Calculated properties

Calculations on the reaction cyclo[C(CH2)CCCHCH(O)]* → cyclo[C(CH)CCCHCH(O)]* + H* on Ir(100) with RPBE//rev-vdW-DF2 yield an activation energy (E$_{a}$) relative to the adsorbed reactant state of 1.02 eV.

With r²SCAN, we obtain for rhodium on the indium site in ZnInGaO$_{4}$ in R3m, No. 160 (ordered model, charge q = 0) a minimum principal value of the onsite force-constant tensor Φ$_{ii}$ of the rhodium atom of 26.8 eV/Å², a middle eigenvalue of the on-site force-constant matrix of Rh of 30.6 eV/Å² and an on-site force constant of Rh along the stiffest direction of 30.6 eV/Å².